First-principles data

r²SCAN0 predicts that Y2W3O12 in Pbcn has a theoretical energy gap of 7.0 eV. Boltzmann equation in r²SCAN+rVV10 predicts that Na2InAlSn4 in P21 (temperature: 300) has a r2SCAN BTE lattice thermal conductivity at 300 K, averaged over x, y and z of 1.06 W/(m·K), a smallest principal value of the lattice thermal conductivity tensor at 300 K from the Boltzmann transport equation with r²SCAN of 0.95 W/(m·K), a ratio of largest to smallest principal lattice thermal conductivity at 300 K from the phonon Boltzmann equation at the r²SCAN level of 1.24, a r2SCAN Boltzmann-equation mean phonon linewidth relative to frequency at 300 K of 3.09 % and a ratio of coherence conductivity κc to total lattice thermal conductivity κL at 300 K (BTE with the r2SCAN functional) of 10.86 %. r2SCAN meta-GGA gives monoclinic iridium diphosphide (IrP₂) in C2/c a G of 142 GPa and an elastic modulus (E) of 346 GPa. HSE06 hybrid DFT gives tetragonal ordered Sr₂AlTa₀.₃₇₅Nb₀.₆₂₅O₆ in P4/mmm a theoretical energy gap of 4.6 eV. r2SCAN meta-GGA predicts that the (21̄1̄2) facet of trigonal SrFe₄O₇ in P3̄1c has a surface energy γ of 1.1 J/m2. r2SCAN meta-GGA gives the (130) facet of orthorhombic Li₄Ag₃Se in Cmcm a surface energy γ of 0.6 J/m2. r2SCAN meta-GGA predicts that Ti4TaN5 in C2/m has a formation energy from the elements of -1.8 eV atom⁻¹. r²SCAN, with independent particles predicts that cubic CoRuGa₂ in Fm3̄m has an Im(ñ) of the film at 193 nm of 1.66, a thin-film refractive index (n) at λ = 193 nm of 2.75 and a thickness needed to block 193 nm light to OD 3 of 61 nm. r2SCAN meta-GGA predicts that MgAlB6 in Cmce has a formation energy from the elements of 0.0 eV atom⁻¹. an optimally tuned hybrid with spin-orbit coupling predicts that tetragonal BaAu₂O₂ in I4₁/amd has a theoretical energy gap of 2.5 eV. r2SCAN meta-GGA gives monoclinic ThRu₄Sb₂As₁₀ in C2/m a magnetic moment per atom of 0.0 μB/atom. r2SCAN meta-GGA predicts that YSb2O4Cl in P4212 has a compression modulus of 58 GPa. r2SCAN meta-GGA gives monoclinic NiCuP₄ in P2/m a formation energy from the elements of -0.2 eV atom⁻¹. r2SCAN meta-GGA gives orthorhombic Li₂Zn₄O₅ in Pnnm a G of 44 GPa and an elastic modulus (E) of 119 GPa. r2SCAN meta-GGA gives the (111) facet of perovskite-type cadmium metagermanate a surface energy γ of 1.1 J/m2. r2SCAN meta-GGA predicts that Zn3As2 in P-1 has a compression modulus of 60 GPa.